Task: estimate the DFT (PBEsol) result for SnRh8 [I4/mmm].
Answer: volume 14.1 Å³ per atom

Q: What does HSE06 hybrid DFT give for Cu2HgSiS4 [Pmn21]?
A: The volume is 19.5 Å³ per atom.

Task: estimate the PET-OMat-S (machine-learned potential) result for Na2KP [Fm-3m].
Answer: volume 24.0 Å³ per atom

Task: estimate the r2SCAN meta-GGA result for Au2CsP [Cmcm].
Answer: volume 31.6 Å³ per atom